Simulation summary

* Sn₂Ag₃Si₃P₆ [I4̄3m], Si vacancy, at the allowed chemical potentials that minimize its formation energy: r2SCAN with HSE06 band edges energy of formation for net charge -4 with the electron chemical potential at the VBM 2.61 eV
* antifluorite magnesium stannide [Fm3̄m], B substitutional on Sn, at the allowed chemical potentials that minimize its formation energy: r2SCAN with HSE06 band edges energy of formation for net charge 0 with the electron chemical potential at the VBM 1.75 eV, energy of formation for net charge -1 with the electron chemical potential at the VBM 1.77 eV
* InRhCa [Pnma], neutral Rh vacancy, at the Rh-rich extreme: DFT-r2SCAN defect formation energy 0.95 eV
* (101̄0)-oriented TiAlCe₃S₇ surface [P6₃], S-terminated, with S and Ce beneath: DFT-r2SCAN isotropic surface stress f (tensile positive) 1.0 N/m
* BeₓV₁₋ₓTe (x = 0.933) [F4̄3m], random alloy: DFT-r2SCAN ΔE_mix 21.2 meV atom⁻¹, interaction parameter of mixing Ω_mix 0.682 eV per shared site, net spin magnetic moment per atom 0.10 Bohr magnetons per atom, D_calc 4.99 g/cm^3, relative excess volume V^E/V_Vegard 0.4 %
* IrSr₄O₆ [R3̄c], neutral Sr vacancy, under Sr-rich growth conditions, 6a site at x = 0, y = 0, z = 0.25: DFT-r2SCAN E_f (unrelaxed) 5.80 eV, change in total magnetic moment 2 μB
* NaCo2Mo2O10H3 [C2/m], (001) surface, ending in O over half a plane of Na and Mo: r2SCAN+U surface energy γ 0.37 J/m2
* ordered Hf₀.₅Zr₀.₅O₂ [Pc], Zr vacancy complexed with a H interstitial defect, ordered alloy structure: DFT-HSE06 (remark: v_Zr can rearrange into a lower defect) Eb for EF at midgap (energy released on pairing) 2.30 eV
* La₄N₂Se₃ [C2/c], Zr substitutional on La, 8f position, fractional coordinates 0.16, 0.42, 0.57, synthesis conditions most favouring the defect: r2SCAN+rVV10 with HSE06 band edges (remark: further charges may be stable) ΔHf (EF = E_VBM + Eg/2) 0.58 eV
* BaRu6O12 [P4/n], neutral Ba vacancy, site 2c at 0.25 0.25 0.71, Ba-rich: DFT-r2SCAN defect formation energy 6.65 eV
* (110)-oriented Be₃ZnO₄ surface [I4̄2m], O-terminated, with 2 Be beneath, from the bulk band edges: DFT-r2SCAN E_vac − E_VBM 7.44 eV
* Si0.933Ir0.067C [F-43m], random alloy: DFT-HSE06 computed band gap 0.50 eV